DFT results

Task: estimate the r2SCAN-D4/SMD//B3LYP-D4 result for HF2⁻ attack on the Si-O bond of the cluster Si(OH)3-OC(O)CH3 representing deposited SiO2, aqueous phase (microsolvated by 3 extra waters, 1 mol/L etchant, associative route) (remark: this method missed its lab check).
Answer: complexation free energy at 25 °C (reactant complex minus separated reactants) -1.4 kJ/mol, Gibbs energy of activation for TS1 measured from the separated reactants (Si-F formation and H transfer, 25 °C) 19.2 kJ/mol, Gibbs free energy of the intermediate (adduct) relative to the separated reactants at 25 °C -12.0 kJ/mol, ΔG(TS2, Si–O cleavage + H transfer) vs. separated reactants at 25 °C -5.1 kJ/mol and free energy of the product complex with respect to the isolated reactants at 25 °C -35.3 kJ/mol

Task: estimate the LC-ωPBE-D3(BJ)/SMD//B3LYP-D4 result for breaking of the Ge-H bond of GeH3-H by OH⁻ ions accompanied by N(CH3)4⁺ in aqueous solution (microsolvated by 3 additional H2O, c(preassociated etchant) = 1 mol/L, associative path) (remark: this method missed its lab check).
Answer: complexation free energy at 25 °C (reactant complex minus separated reactants) 18.7 kJ/mol, free energy of intermediate 1 (adduct) at 25 °C with respect to the separated reactants 104.3 kJ/mol, Gibbs free energy of the second intermediate (bond cleaved, new group on the central atom) relative to the separated reactants at 25 °C 102.8 kJ/mol and free energy of the product complex with respect to the isolated reactants at 25 °C 15.4 kJ/mol

Q: What does ωB97M-V/C-PCM//B3LYP-D4 give for Si–Si bond oxidation by H2O2 in water (SiF3-Si(GeH3)3 cluster model of SiGe) (microsolvated by 3 additional H2O, c(etchant) = 1 mol/L, oxidation in multiple steps) (remark: this method missed its lab check)?
A: The complexation free energy at 25 °C (reactant complex minus separated reactants) is 34.4 kJ/mol, the Gibbs energy of activation for TS1 measured from the separated reactants (Si-O formation and H transfer, 25 °C) is 33.1 kJ/mol, the Gibbs free energy of the intermediate (adduct) relative to the separated reactants at 25 °C is 48.0 kJ/mol, the Gibbs energy of the second transition state relative to the separated reactants (2 Si-O bonds form, Si-Si breaks, O-O breaks and H transfer, 25 °C) is 74.9 kJ/mol and the free energy of the product complex with respect to the isolated reactants at 25 °C is -476.7 kJ/mol.

Task: estimate the ωB97M-V/SMD//B3LYP-D4 result for the aqueous cleavage of the Hf-O bond of Hf(OH)F2-OHf(OH)3 (a cluster model of HfO2) by HF with H3O⁺ (3 further explicit waters, etchant at 1 mol/L, its parts already together, a path on which the metal first binds the new group) (remark: this method missed its lab check; includes the metal's uptake of water; the metal may hold too few waters; forms with a further bridge, which can be much lower, were left out).
Answer: complexation free energy at 25 °C (reactant complex minus separated reactants) -174.7 kJ/mol, ΔG of the first intermediate (bond unbroken, new non-aqua ligand on the metal) vs. separated reactants at 25 °C -208.6 kJ/mol, ΔG(separated reactants → TS2) at 25 °C with 2 H transfers in TS2 -165.0 kJ/mol, ΔG(separated reactants → Int2) at 25 °C, with the bond still intact and a new ligand other than water on the metal -217.0 kJ/mol, free energy of the third transition state (Hf-O bond breaking) with respect to the isolated reactants at 25 °C -160.1 kJ/mol and free energy of the product complex with respect to the isolated reactants at 25 °C -198.0 kJ/mol

Task: estimate the PBE0-D3(BJ)/SMD//B3LYP-D4 result for the aqueous cleavage of the Sc-N bond of ScCl2(H2O)-NHSc(OH)2(H2O) (a cluster model of ScN) by HCl (3 further explicit waters, etchant at 1 mol/L, its parts already together, a path on which the metal first binds the new group) (remark: this method missed its lab check; includes the metal's uptake of water; the metal may hold too few waters; forms with a further bridge, which can be much lower, were left out).
Answer: complexation free energy at 25 °C (reactant complex minus separated reactants) -104.1 kJ/mol, activation free energy from the separated reactants to the first transition state (Sc–Cl bond formation) at 25 °C -75.7 kJ/mol, Gibbs free energy of the intermediate (bond intact, new non-water ligand on the metal) relative to the separated reactants at 25 °C -118.1 kJ/mol, ΔG(TS2, Sc–N cleavage + H transfer) vs. separated reactants at 25 °C -57.1 kJ/mol and free energy of the product complex with respect to the isolated reactants at 25 °C -162.8 kJ/mol

Task: estimate the ωB97M-V/SMD//B3LYP-D4 result for the aqueous cleavage of the Ge-Si bond of GeH2(OH)-SiH3 (a cluster model of SiGe) by acid hydrolysis with H3O⁺ (3 further explicit waters, etchant at 1 mol/L, direct path with no adduct) (remark: this method missed its lab check; probably too high, as the hydronium must stay beside the bond).
Answer: complexation free energy at 25 °C (reactant complex minus separated reactants) 19.3 kJ/mol, G_rel of the TS (Ge–O formation + Ge–Si scission + 4 H transfers, 25 °C, zero at isolated reactants) 200.6 kJ/mol and free energy of the product complex with respect to the isolated reactants at 25 °C 2.4 kJ/mol

Task: estimate the ωB97M-V/SMD//B3LYP-D4 result for aqueous-phase rupture of the Si–N linkage in Si(CH3)2(NH2)-NHSiH3, a cluster mimicking SiCN, by HF2⁻ in the presence of NH4⁺ (microsolvated by 3 additional H2O, c(preassociated etchant) = 1 mol/L, associative path) (remark: this method missed its lab check).
Answer: complexation free energy at 25 °C (reactant complex minus separated reactants) 6.4 kJ/mol, activation free energy from the separated reactants to the first transition state (Si–F bond formation) at 25 °C 28.0 kJ/mol, free energy of intermediate 1 (adduct) at 25 °C with respect to the separated reactants -17.8 kJ/mol, relative free energy at 25 °C of the adduct formed as the second intermediate, with the sum of the isolated reactants set to zero 13.0 kJ/mol, free energy of the third transition state (Si-N bond breaking) with respect to the isolated reactants at 25 °C 15.3 kJ/mol and free energy of the product complex with respect to the isolated reactants at 25 °C -13.6 kJ/mol

Task: estimate the ωB97M-V/SMD//B3LYP-D4 result for the aqueous cleavage of the Sn-O bond of Sn(OH)3-OSn(OH)2CH3 (a cluster model of a tin-oxo resist) by F⁻ (3 additional explicit water molecules, 1 M etchant, pathway in which the metal first binds the incoming group) (remark: this method missed its lab check; includes the metal's uptake of water; the metal may hold too few waters; forms with a further bridge, which can be much lower, were left out).
Answer: complexation free energy at 25 °C (reactant complex minus separated reactants) -48.9 kJ/mol, ΔG of TS2 vs. separated reactants (Sn–O cleavage, 25 °C) -29.4 kJ/mol and free energy of the product complex with respect to the isolated reactants at 25 °C -46.1 kJ/mol